Calculations on Zr on Hf's site in monoclinic HfO2 in P21/c (in its lowest form at each charge) with DFT-r2SCAN (remark: not checked against measurements) yield a relaxation volume (charge -1, Fermi level at the valence band top) of 3.9 Å³ and a relaxation volume (charge -1, Fermi level at the conduction band bottom) of 3.0 Å³.
Calculations on a vacancy of O next to a vacancy of O in cubic Y2O3 in Ia-3 (charge +1, spin 1/2, about C2 symmetry, nucleus: Y with 4 O at 2.23 to 2.24 Å, with the most spin) with DD-PBE0 on HSE06 geometries yield a net spin on the atom (in its Voronoi cell) of 0.180 electrons.
With HSE06 ΔSCF on r2SCAN geometries, we obtain for an O atom (of a hydroxyl; neighbours In at 2.13 Å (which has 6 O), In at 2.13 Å (5 O); H at 0.972 Å; 0.97 Å from the defect) at interstitial H (charge +1; as a hydroxyl; nearest metals In at 2.6 Å, In at 2.7 Å, Zn at 2.8 Å, Zn at 3.0 Å and In at 3.1 Å) in reduced-density amorphous InGaZnO₄ (ρ = 5.53 g cm⁻³) (remark: a learned potential made the glass; without the cell's charged background, about 0.2 eV higher per unit of positive charge) a core-level O 1s binding-energy shift (relative to its element's mean in the defect-free film) of 1.99 eV.
Calculations on surface-bound cyclo[CH(SiH₃)CHCHCHCH] on the Si-terminated RhSi(011) slab (MnP-type bulk cell with b < a < c) with r2SCAN+rVV10//rev-vdW-DF2 (remark: the same calculation in rev-vdW-DF2 missed its lab check on binding energies; a pose with a barely broken bond is lower; some starts fell apart, so it may be short-lived) yield a harmonic free energy of adsorption at 10 Pa (200 °C) of -0.62 eV, a harmonic free energy of adsorption at 10 Pa (300 °C) of -0.30 eV and a harmonic free energy of adsorption at 10 Pa (400 °C) of 0.01 eV.
Calculations on *CHCCHCHCCH → *CHCCHCHCC + *H over Ru(101̄1) with RPBE//rev-vdW-DF2 (remark: not checked against measurements) yield a reaction energy (each species adsorbed separately) of -0.26 eV.
With detailed balance with unit sticking on optB88-vdW//rev-vdW-DF2, we obtain for CH₃Cl on the mixed nickel/silicon-terminated NiSi (111) surface (remark: the same calculation in rev-vdW-DF2 missed its lab check on binding energies) a log10 of the desorption rate constant in s⁻¹ (200 °C) of 10.7, a log10 of the desorption rate constant in s⁻¹ (300 °C) of 11.3 and a log10 of the desorption rate constant in s⁻¹ (400 °C) of 11.7.
Calculations on the second intermediate in the aqueous cleavage of the Si-O bond of Si(OSiH3)(OH)2-OSiH3 (a cluster model of SiO2) by water (helped by H2SO4) (3 further explicit waters, etchant at 1 mol/L, its parts already together, associative path; at this point: adduct) with ωB97M-V/SMD//B3LYP-D4 yield a Si-O Wiberg bond order (bond to the leaving group) of 0.38, an intrinsic atomic orbital charge on the central Si of 1.88 e and an intrinsic atomic orbital charge on the leaving O of -0.84 e.
Calculations on the gas-phase addition TS for MoO₂Br₂ + Si₂H₆ → MoO(SiH₃O)(SiH₃)Br₂ (on the singlet potential energy surface) with ωB97X-D3(BJ) yield a Si-Si distance (breaking bond) of 2.72 Å, a Si-Si Mayer bond order (breaking bond) of 0.45, a Mo-Si distance (forming bond) of 2.66 Å, a Mo-Si Mayer bond order (forming bond) of 0.64, a Si-O distance (forming bond) of 2.06 Å and a Si-O Mayer bond order (forming bond) of 0.48.
With RPBE//r2SCAN+rVV10, we obtain for the removal of one surface atom as SiBr4(g) on H-terminated Si(100)-(2×1), one H per dimer atom, after substituting Br for 6.8 H per nm² (1.18 nm² surface cell) (remark: not checked against measurements; an upper bound) a removal energy (at the easiest site found, with any ligands taken from the surface) of 4.17 eV.
Calculations on the R3m phase of InGaZnO₄ with hafnium impurities occupying 4% of the gallium lattice sites (4.9×10²⁰ per cm³) (periodically doped crystal, Ga and Zn segregated by layer, neutral dopants, cell held at the pristine r2SCAN size and shape, no spin-orbit interaction) with LAK on r2SCAN geometries (remark: not checked against measurements) yield a dopant scattering potential for electrons (rms matrix element times cell volume, between states 0.50 Å⁻¹ apart and 0.80 eV from the band edge) of 4 eV Å³.
Calculations on the aqueous conversion of [Ni(C6H4O2)2(H2O)2]²⁻ (octahedral, triplet, ligand bound by 4 phenolic O) to [Ni(C6H4O2)2]²⁻ (square planar, singlet, ligand bound by 4 phenolic O) (balanced by liquid water; ligand, in any protonation state: catecholate) with LC-ωPBE-D3(BJ)/SMD//B3LYP-D4 with no outer waters (remark: not checked against measurements) yield a standard Gibbs energy change at 25 °C of -20.5 kJ/mol.
Calculations on the bound F–vacancy pair, with the vacancy on the Si site, in cubic ruthenium monosilicide in Pm3̄m, no. 221 (F coordinated by 8 Ru and 6 Si) with DFT-r2SCAN yield a Bader charge of F of -0.77 e and a Bader volume of F of 9.1 Å³.
With transition-state theory on HSE06-D3(BJ)//r2SCAN+rVV10, we obtain for the reaction HfCl4 → HfCl3* + Cl* on amorphous MoO3 with 4.1 OH per nm² (a model of molybdenum's native oxide) (1.46 nm² cell, gas at 10 Pa) (remark: r2SCAN+rVV10 missed its lab check on sticking probabilities; an upper limit; from a constrained structure, not a true saddle; one patch of a glass that a learned potential made; other bonds change too; the product can fall back, so it assumes a further step that takes 1 s; with estimated vibrations) a log10 of the net rate per site in s⁻¹, ignoring competing reactions (150 °C) of -1.6, a log10 of the net rate per site in s⁻¹, ignoring competing reactions (250 °C) of -4.0, a log10 of the net rate per site in s⁻¹, ignoring competing reactions (350 °C) of -5.6 and a log10 of the net rate per site in s⁻¹, ignoring competing reactions (450 °C) of -6.7.
Calculations on the reaction Ni(CH2CHCH2)2(g) → Ni(s) + 3 C2H2(g) + 2 H2(g) with rev-vdW-DF2 (remark: this method missed its lab check, putting depositions too far uphill) yield an electronic reaction energy of 6.20 eV, a reaction free energy with each gas at 1 bar (200 °C) of 2.86 eV, a reaction free energy with each gas at 1 bar (300 °C) of 2.29 eV and a reaction free energy with each gas at 1 bar (400 °C) of 1.71 eV.
Calculations on an isolated pair of neutral Na and Cs atoms (lowest electronic state found) with scalar-relativistic r2SCAN yield a highest occupied orbital energy (2 Å apart) of -2.93 eV, a highest occupied orbital energy (2.2 Å apart) of -2.89 eV, a highest occupied orbital energy (2.4 Å apart) of -2.85 eV, a highest occupied orbital energy (2.6 Å apart) of -2.80 eV, a highest occupied orbital energy (2.8 Å apart) of -2.75 eV and a highest occupied orbital energy (3 Å apart) of -2.70 eV.
Calculations on the reaction Hf(NEtMe)4 → C12H31HfN4* + H* (by C-H scission; Hf(NEtMe)4 = tetrakis(ethylmethylamido)hafnium) at a full inhibitor layer of ethanol (bound by EtOH → C2H5O* + ½ H2; 4.7 per nm²) on bare (111) face of copper (1.48 nm² supercell) with r2SCAN+rVV10 (remark: not checked against measurements; an unconfirmed saddle; the inhibitors move aside, over an unknown barrier) yield a transition-state energy (relative to the separated reactants) of 0.92 eV, an activation barrier (from the adsorbed state) of 1.65 eV and a shift of the transition-state energy by the inhibitor (inhibited less uninhibited surface, each at its best site) of 2.24 eV.
Calculations on the etch step (*O)3Si(OH) + HCOOH(g) → (*O)2Si(OCHO)(OH) + *OH (HCOOH breaking the Si-O back bond) on noncrystalline SiO₂ surface with 4.1 OH per 100 Å² (reacting Si initially has O nearest neighbors at 1.59, 1.62, 1.64 and 1.65 Å and loses its bond to the one at 1.62 Å, 1.45 nm² cell) with r2SCAN+rVV10 (remark: one patch of a glass that a learned potential made; one site of one small amorphous model; the saddle may be that of another motion; the surface is metastable, as it has a lower form) yield a Si-O distance at the transition state (a bond that the reaction forms) of 1.67 Å, a O-H distance at the transition state (a bond that the reaction forms) of 0.97 Å, a O-H distance at the transition state (a bond that the reaction breaks) of 2.06 Å and a Si-O distance at the transition state (a bond that the reaction breaks) of 2.48 Å.
With rev-vdW-DF2, we obtain for W substitutional at the Hf site of freestanding single-layer 1T-HfS₂ (remark: a lower bound, as the guest's own compounds aren't counted; not checked against measurements) a formation energy when neutral (Hf-rich, with W from bcc W) of 4.23 eV and a formation energy when neutral (S-rich, with W from bcc W) of -0.49 eV.
Calculations on a La–vacancy defect pair (La_Al–V_O) in alpha-alumina in R3̄c, no. 167 (charge state 0) with DFT-r2SCAN (remark: such values missed their lab check, which had only other elements) yield an initial-state Al 2p binding-energy shift from the perfect crystal (one atom 2.3 Å from the defect's centre) of -0.29 eV, an initial-state Al 2p binding-energy shift from the perfect crystal (one atom 2.4 Å from the defect's centre) of -0.04 eV and an initial-state Al 2p binding-energy shift from the perfect crystal (one atom 2.5 Å from the defect's centre) of -0.23 eV.
With r2SCAN+rVV10, we obtain for polar Pca2₁ HfO₂ with anion-site N at 3.12% and charge-compensating O vacancies at 1.56% of the O sites (epitaxial (111) film, in-plane biaxial strain of +2%, Hf₃₂O₆₁N₂ supercell) (remark: not checked against measurements) a lattice constant a of 5.285 Å, a lattice constant b of 5.063 Å and a lattice constant c of 5.090 Å.
With PBEsol ΔSCF on r2SCAN+rVV10 geometries, we obtain for a Hf atom (in Cl4H5HfN3Ta; bonded to 3 N, and to 4 N of the surface) of the adsorbed product of the step Hf-N-H* + TaCl5 → Hf-N-TaCl4* + HCl (earlier: HfCl4 binds at N-H and loses Cl as HCl, then NH3 replaces the grafted group's Cl with NH2, releasing HCl (three times)) on β-Si3N4(0001) with 6.0 NH2 and 6.0 NH per nm² (coverage 0.67 per nm²) (remark: its lab check passed, but had no case like this; its calibration, in a metal, may not carry over; the product may have lower forms; less sure for a transition metal in a compound) a core-level Hf 4f7/2 binding energy (from the vacuum level of the adsorbate-free surface, calibrated to one measured line) of 19.02 eV.
With harmonic transition-state theory on RPBE//rev-vdW-DF2, we obtain for the step from cyclo[CCHCHCHCH]* and O* (initial state) to cyclo[CCCHCHCH]* and OH* (final state) on the Rh(211) facet a log10 of the forward rate constant in s⁻¹ (200 °C, per site at unit coverages) of -4.1, a log10 of the forward rate constant in s⁻¹ (300 °C, per site at unit coverages) of -1.1, a log10 of the forward rate constant in s⁻¹ (400 °C, per site at unit coverages) of 1.0 and a log10 of the backward rate constant in s⁻¹ (300 °C, per site at unit coverages) of 0.2.
Calculations on SiCl₃OC(CH₃)(CHC(CH₃)(O))/CoSi₂(111) (Si-terminated) with r2SCAN+rVV10//rev-vdW-DF2 (remark: the same calculation in rev-vdW-DF2 missed its lab check; a lower, chelated state may have been missed) yield an adsorption energy (negative if bound) of -1.58 eV and a formation energy (against CH4(g), H2O(g), SiH4(g), HCl(g) and H2(g)) of 1.46 eV.
Calculations on P63mc 4H-SiC with 6.25% Al occupancy of the C sublattice (3.0×10²¹ cm⁻³) (periodic neutral impurity centers of 3m symmetry, hexagonal site with a first shell of 4 Si, pristine r2SCAN lattice vectors, non-SOC calculation) with TASK on r2SCAN geometries (remark: not checked against measurements; another form is close in energy, and other methods may prefer it) yield a band velocity relative to the undoped band's (corrected for the array's band folding, valence band, at the level that one hole per dopant would reach) of 0.76, a spectral weight kept by the unfolded band (valence band, at the level that one hole per dopant would reach) of 64 %, a share of the band on Al (valence band, at the level that one hole per dopant would reach) of 0.2 % and a share of the band on the replaced atom before doping (valence band, at the level that one hole per dopant would reach) of 4.6 %.